Formula; Space group; Functional; Result
Hf2NbB6; P6/mmm; r2SCAN; "Hf-site Vzz 8.96 ×10²¹ V/m²; EFG asymmetry (Hf) 0.00; Hf quadrupolar coupling constant CQ (absolute value) 730 MHz; Hf NQR frequency ν_NQR (highest line) 156 MHz; Nb-site Vzz 5.63 ×10²¹ V/m²; EFG asymmetry (Nb) 0.00"
Ba2PmPaS6; P21/c; r²SCAN+rVV10; "Ba-site Vzz -4.86 ×10²¹ V/m²; EFG asymmetry (Ba) 0.06; Ba quadrupolar coupling constant CQ (absolute value) 27.7 MHz; Ba NQR frequency ν_NQR (highest line) 13.9 MHz; Pa-site Vzz 3.50 ×10²¹ V/m²; EFG asymmetry (Pa) 0.84"
Y2Au3GaAl4; P-4m2; r2SCAN; "Y-site Vzz 4.50 ×10²¹ V/m²; EFG asymmetry (Y) 0.28; Ga-site Vzz -7.36 ×10²¹ V/m²; EFG asymmetry (Ga) 0.00; Ga quadrupolar coupling constant CQ (absolute value) 30.4 MHz; Ga NQR frequency ν_NQR (highest line) 15.2 MHz"
CuMgPt2O6; Cmmm; r²SCAN+U; "Cu-site Vzz 1.34 ×10²¹ V/m²; EFG asymmetry (Cu) 0.91; Cu quadrupolar coupling constant CQ (absolute value) 7.15 MHz; Cu NQR frequency ν_NQR (highest line) 4.03 MHz; Mg-site Vzz 2.28 ×10²¹ V/m²; EFG asymmetry (Mg) 0.26"
LiSrSb; Pnma; r²SCAN+rVV10; "Li-site Vzz 0.045 ×10²¹ V/m²; EFG asymmetry (Li) 0.66; Li quadrupolar coupling constant CQ (absolute value) 0.043 MHz; Li NQR frequency ν_NQR (highest line) 0.023 MHz; Sr-site Vzz 1.89 ×10²¹ V/m²; EFG asymmetry (Sr) 0.26"
Mg3Pt2In; Fd-3m; r2SCAN; "Mg-site Vzz -2.88 ×10²¹ V/m²; EFG asymmetry (Mg) 0.25; Mg quadrupolar coupling constant CQ (absolute value) 13.9 MHz; Mg NQR frequency ν_NQR (highest line) 4.11 MHz; In-site Vzz -6.52 ×10²¹ V/m²; EFG asymmetry (In) 0.00"
C28H22N2O18Sm2; P-1; r²SCAN+rVV10; "N-site Vzz -4.93 ×10²¹ V/m²; EFG asymmetry (N) 0.22; N quadrupolar coupling constant CQ (absolute value) 2.44 MHz; N NQR frequency ν_NQR (highest line) 1.96 MHz"
(H3O)2SnF6·2H2O; P21/c; r²SCAN+rVV10; "Sn-site Vzz -5.83 ×10²¹ V/m²; EFG asymmetry (Sn) 0.57"
ScZr3Ru4; Pmmm; r2SCAN; "Sc-site Vzz -0.39 ×10²¹ V/m²; EFG asymmetry (Sc) 0.20; Sc quadrupolar coupling constant CQ (absolute value) 2.05 MHz; Sc NQR frequency ν_NQR (highest line) 0.438 MHz"
Sc2Ni4ZnGa3; P-4m2; r2SCAN; "Sc-site Vzz 2.92 ×10²¹ V/m²; EFG asymmetry (Sc) 0.14; Sc quadrupolar coupling constant CQ (absolute value) 15.5 MHz; Sc NQR frequency ν_NQR (highest line) 3.32 MHz; Zn-site Vzz -4.46 ×10²¹ V/m²; EFG asymmetry (Zn) 0.00"
Pt7AlSi2; I4/mmm; r2SCAN; "Al-site Vzz -0.10 ×10²¹ V/m²; EFG asymmetry (Al) 0.00; Al quadrupolar coupling constant CQ (absolute value) 0.366 MHz; Al NQR frequency ν_NQR (highest line) 0.110 MHz; Si-site Vzz 0.37 ×10²¹ V/m²; EFG asymmetry (Si) 0.00"
KCu2NbS4; Ama2; r2SCAN; "K-site Vzz -0.59 ×10²¹ V/m²; EFG asymmetry (K) 0.11; K quadrupolar coupling constant CQ (absolute value) 0.856 MHz; K NQR frequency ν_NQR (highest line) 0.429 MHz; Nb-site Vzz -4.43 ×10²¹ V/m²; EFG asymmetry (Nb) 0.13"
La3BiN; P-1; r²SCAN+rVV10; "Bi-site Vzz -14.3 ×10²¹ V/m²; EFG asymmetry (Bi) 0.49; Bi quadrupolar coupling constant CQ (absolute value) 146 MHz; Bi NQR frequency ν_NQR (highest line) 23.8 MHz"
C7H5CuN4S; P21/c; r²SCAN+rVV10; "Cu-site Vzz -6.71 ×10²¹ V/m²; EFG asymmetry (Cu) 0.24; Cu quadrupolar coupling constant CQ (absolute value) 35.7 MHz; Cu NQR frequency ν_NQR (highest line) 18.0 MHz; S-site Vzz 22.0 ×10²¹ V/m²; EFG asymmetry (S) 0.55"
KSb3O4Br2; Amm2; r2SCAN; "K-site Vzz 1.07 ×10²¹ V/m²; EFG asymmetry (K) 0.79; K quadrupolar coupling constant CQ (absolute value) 1.56 MHz; K NQR frequency ν_NQR (highest line) 0.859 MHz; O-site Vzz -8.26 ×10²¹ V/m²; EFG asymmetry (O) 0.23"
RbMgMnCl5; C2/c; r²SCAN+U+rVV10; "Rb-site Vzz 4.11 ×10²¹ V/m²; EFG asymmetry (Rb) 0.44; Rb quadrupolar coupling constant CQ (absolute value) 13.3 MHz; Rb NQR frequency ν_NQR (highest line) 6.84 MHz; Mg-site Vzz -1.37 ×10²¹ V/m²; EFG asymmetry (Mg) 0.62"